DFT results

1. Nb4AlC2P in P-6m2, neutral Al_{Nb} (site 1 of 2), 32-atom supercell: r2SCAN meta-GGA average outward movement of the atoms coordinating the defect site -0.082 angstrom, maximum atomic displacement in the host lattice 0.082 angstrom
2. defect stannite zinc gallium selenide, neutral Va_{Ga}, 35-atom supercell: r2SCAN meta-GGA average outward movement of the atoms coordinating the defect site -0.143 angstrom, maximum atomic displacement in the host lattice 0.155 angstrom
3. Ru3P2 in P-3m1, neutral Va_{P}, 30-atom supercell: r2SCAN meta-GGA average outward movement of the atoms coordinating the defect site -0.132 angstrom, maximum atomic displacement in the host lattice 0.568 angstrom
4. Cs2LiCoC6N6 in Fm-3m, neutral Va_{N}, 32-atom supercell: r2SCAN meta-GGA average outward movement of the atoms coordinating the defect site -0.020 angstrom, maximum atomic displacement in the host lattice 0.115 angstrom
5. Cd8S2Se5Te in Cm, neutral Te-on-Se antisite (site 5 of 5), 32-atom cell: HSE06 hybrid DFT average outward movement of the atoms coordinating the defect site 0.119 angstrom, maximum atomic displacement in the host lattice 0.171 angstrom
6. Fe3GaSn2 in P6/mmm, neutral Va_{Ga}, 36-atom supercell: r2SCAN meta-GGA average outward movement of the atoms coordinating the defect site 0.007 angstrom, maximum atomic displacement in the host lattice 0.018 angstrom
7. Hf5Al2N3 in R-3m, neutral Va_{N} (site 1 of 2), 40-atom supercell: r2SCAN meta-GGA average outward movement of the atoms coordinating the defect site 0.048 angstrom, maximum atomic displacement in the host lattice 0.048 angstrom
8. MgCu2SnSe4 in I-42m, neutral Sn vacancy, 32-atom cell: r2SCAN meta-GGA average outward movement of the atoms coordinating the defect site -0.138 angstrom, maximum atomic displacement in the host lattice 0.149 angstrom
9. Al3N2As in P3m1, neutral Va_{As} (site 2 of 2), 48-atom supercell: r2SCAN meta-GGA average outward movement of the atoms coordinating the defect site -0.325 angstrom, maximum atomic displacement in the host lattice 0.376 angstrom
10. TaNb2WS8 in Imm2, neutral Va_{S} (site 1 of 4), 24-atom supercell: r2SCAN+D3(BJ) average outward movement of the atoms coordinating the defect site 0.108 angstrom, maximum atomic displacement in the host lattice 0.387 angstrom
11. Ti3RuCu2 in P4/mmm, neutral Ru vacancy, 24-atom cell: r2SCAN meta-GGA average outward movement of the atoms coordinating the defect site -0.061 angstrom, maximum atomic displacement in the host lattice 0.062 angstrom
12. Ir6Zn5Ge in Cmmm, neutral Va_{Zn} (site 2 of 3), 36-atom supercell: r2SCAN meta-GGA average outward movement of the atoms coordinating the defect site -0.041 angstrom, maximum atomic displacement in the host lattice 0.065 angstrom
13. MnIn2GeO6 in R3, neutral Va_{In} (site 2 of 2), 40-atom supercell: r2SCAN meta-GGA average outward movement of the atoms coordinating the defect site 0.143 angstrom, maximum atomic displacement in the host lattice 0.332 angstrom
14. VPd9Zn2 in P4/mmm, neutral Pd vacancy (site 3 of 4), 48-atom cell: r2SCAN meta-GGA average outward movement of the atoms coordinating the defect site -0.041 angstrom, maximum atomic displacement in the host lattice 0.066 angstrom
15. La3AuAl3 in C2/m, neutral Va_{La} (next to 5 Al, 4 Au and 2 La), 42-atom supercell: DFT (PBEsol) average outward movement of the atoms coordinating the defect site -0.103 angstrom, maximum atomic displacement in the host lattice 0.457 angstrom
16. Cu3P in P63cm, neutral Cu vacancy (site 4 of 4), 24-atom cell: r2SCAN meta-GGA average outward movement of the atoms coordinating the defect site -0.032 angstrom, maximum atomic displacement in the host lattice 0.121 angstrom
17. Hf3Si3N8 in C2, neutral Va_{Si} (site 2 of 2), 28-atom supercell: r2SCAN meta-GGA (remark: doubtful: the cell, or its vacuum, may be too small for this result) average outward movement of the atoms coordinating the defect site 0.731 angstrom, maximum atomic displacement in the host lattice 1.124 angstrom
18. cadmium tin arsenide (CdSnAs2) in P-4m2, neutral Va_{Cd}, 32-atom supercell: r2SCAN meta-GGA average outward movement of the atoms coordinating the defect site -0.340 angstrom, maximum atomic displacement in the host lattice 0.373 angstrom
19. Zr2IrCo in R-3m, neutral Ir vacancy, 32-atom cell: r2SCAN meta-GGA average outward movement of the atoms coordinating the defect site -0.075 angstrom, maximum atomic displacement in the host lattice 0.076 angstrom
20. In2GaBAs4 in Pmm2, neutral Ga_{B}, 32-atom supercell: r2SCAN meta-GGA average outward movement of the atoms coordinating the defect site 0.291 angstrom, maximum atomic displacement in the host lattice 0.299 angstrom
21. Ge6SSe4Te in P3m1, neutral S-on-Se antisite (site 1 of 4), 36-atom cell: HSE06 hybrid DFT average outward movement of the atoms coordinating the defect site -0.038 angstrom, maximum atomic displacement in the host lattice 0.077 angstrom
22. Mo2VO6 in P42/mnm, neutral Mo_{V}, 36-atom supercell: r2SCAN meta-GGA average outward movement of the atoms coordinating the defect site 0.062 angstrom, maximum atomic displacement in the host lattice 0.237 angstrom
23. CaAsP2 in P-1, neutral Va_{P} (3-fold site), 32-atom supercell: r2SCAN meta-GGA average outward movement of the atoms coordinating the defect site -0.195 angstrom, maximum atomic displacement in the host lattice 0.835 angstrom
24. Hf2Ir5Pt in Pbam, neutral Va_{Ir} (site 3 of 3), 32-atom supercell: r2SCAN meta-GGA average outward movement of the atoms coordinating the defect site -0.021 angstrom, maximum atomic displacement in the host lattice 0.092 angstrom
25. InGa6P3As4 in R3m, neutral P-on-Ga antisite (site 4 of 6), 42-atom cell: r2SCAN meta-GGA average outward movement of the atoms coordinating the defect site 0.066 angstrom, maximum atomic displacement in the host lattice 0.111 angstrom
26. barium zincate (BaZnO2) in Cmcm, neutral Va_{Ba}, 32-atom supercell: r2SCAN meta-GGA average outward movement of the atoms coordinating the defect site 0.146 angstrom, maximum atomic displacement in the host lattice 0.279 angstrom
27. CrPt5P in P4/mmm, neutral Cr-on-Pt antisite (12-fold site), 28-atom cell: DFT (PBEsol) (remark: doubtful) average outward movement of the atoms coordinating the defect site -0.042 angstrom, maximum atomic displacement in the host lattice 0.048 angstrom
28. FrRb2TaTe4 in I-42m, neutral Va_{Rb}, 32-atom supercell: r2SCAN meta-GGA average outward movement of the atoms coordinating the defect site -0.072 angstrom, maximum atomic displacement in the host lattice 0.896 angstrom
29. MgPt2Si2 in C2/m, neutral Pt vacancy, 30-atom cell: r2SCAN meta-GGA average outward movement of the atoms coordinating the defect site 0.007 angstrom, maximum atomic displacement in the host lattice 0.495 angstrom
30. Ca6InO8 in Fm-3m, neutral Va_{Ca}, 30-atom supercell: r2SCAN meta-GGA average outward movement of the atoms coordinating the defect site 0.141 angstrom, maximum atomic displacement in the host lattice 0.154 angstrom
31. YZr2Cu9 in R-3m, neutral Zr_{Cu} (site 1 of 3), 36-atom supercell: r2SCAN meta-GGA average outward movement of the atoms coordinating the defect site 0.109 angstrom, maximum atomic displacement in the host lattice 0.199 angstrom
32. Sc4RhZnGa2 in R-3m, neutral Va_{Ga}, 32-atom supercell: r2SCAN meta-GGA average outward movement of the atoms coordinating the defect site -0.092 angstrom, maximum atomic displacement in the host lattice 0.178 angstrom